formula & symmetry & functional & remark & result & observed \\
\hline
Ba$_3$Au deposited on a-Al$_2$O$_3$ & - & r²SCAN & a learned potential made the glass; this method failed a lab check: effective work function on HfO₂ & gate electrode EWF 3.23 eV & - \\
amorphous P2Si2O9 on GaN & - & dielectric-dependent PBE0 & a learned potential made the glass & calculated insulator band gap 9.20 eV & - \\
F-43m CdS(110) on P-4m2 AlInAs2(100) [zincblende (110)] & - & r2SCAN+rVV10 with HSE06 band edges & - & valence band offset of CdS with respect to AlInAs$_2$ -1.37 eV; conduction band offset of CdS with respect to AlInAs$_2$ -0.654 eV & - \\
hexagonal GaN(10-10)/SiO$_2$(001) (P4$_1$2$_1$2) junction & - & r2SCAN+rVV10 with HSE06 band edges & - & valence band offset of GaN with respect to SiO$_2$ 1.65 eV; conduction band offset of GaN with respect to SiO$_2$ -2.71 eV & the interface of GaN with SiO2: valence band offset 2 eV (GaN's edge is the higher, plasma oxidation of Si, XPS); the interface of GaN with SiO2 (amorphous): conduction band offset 3.6 eV (in size, film) \\
Ti$_5$Si$_3$(0001) on ZnSb(001) & - & r2SCAN+rVV10 & this method failed a lab check: work of separation & work of separation (WoS) 2.34 J m-2 & - \\
orthorhombic ordered In$_{0.75}$Ga$_{0.25}$N & #31 & r²SCAN & - & atomic volume 14.4 Å3/atom & - \\
Pt(001) on top of La-terminated La$_2$SiO$_5$(010) & - & r2SCAN+rVV10 with HSE06 band edges & - & Schottky barrier height for electrons 3.43 eV & - \\
Al$_{0.4375}$In$_{0.5625}$As–Ga$_{0.6875}$In$_{0.3125}$Sb heterointerface, coherently strained to (110)-oriented AlAs$_{0.25}$Sb$_{0.75}$ & - & HSE06 + spin-orbit coupling & - & conduction band offset of Ga0.6875In0.3125Sb with respect to Al0.4375In0.5625As 0.459 eV; calculated energy gap of Al0.4375In0.5625As 0.908 eV & - \\
Bi2Se3 on HfS2 & - & r2SCAN+rVV10 & - & binding energy per unit area 13.5 meV Å⁻²; interlayer distance d 3.32 angstrom; interfacial dipole step ΔV -0.0416 eV & - \\
cubic TaN(100) on BiOCl(001) & - & r2SCAN+rVV10 & this method failed a lab check: work of separation & work of separation (WoS) 0.592 J m-2 & - \\
Li$_3$Sb(111) covered by YPt$_2$(111) & - & r2SCAN+rVV10 with HSE06 band edges & this method failed a lab check: a barrier's change between two metals on one substrate & Schottky barrier height for electrons 0.967 eV; Schottky barrier height for holes 0.0612 eV & - \\
Fm-3m Pt(100) on P4/mmm BaNb4O6(001) & - & r2SCAN+rVV10 & - & work of separation (WoS) 2.43 J m-2; d$_{min}$ (film–substrate) 2.51 angstrom; contact potential difference Φ(Pt) − Φ(BaNb$_4$O$_6$) 2.68 eV & - \\
P-3m1 ZrS2(0001) on Fm-3m BaF2(111) & - & r2SCAN+rVV10 with HSE06 band edges & - & valence band offset of ZrS$_2$ with respect to BaF$_2$ 2.19 eV; conduction band offset of ZrS$_2$ with respect to BaF$_2$ -4.97 eV & - \\
Mg2NiO4 & P4122 & HSE & - & calculated E$_g$ 3.17 eV & - \\
FeSn$_2$(100) on ZnO(10-10) & - & r2SCAN+rVV10 & - & d$_{min}$ (film–substrate) 2.04 angstrom; interface dipole barrier -0.544 eV & - \\
WS2 on PtTeS & - & r2SCAN+rVV10 with HSE06 band edges & - & conduction band offset of WS$_2$ with respect to PtTeS 1.42 eV & - \\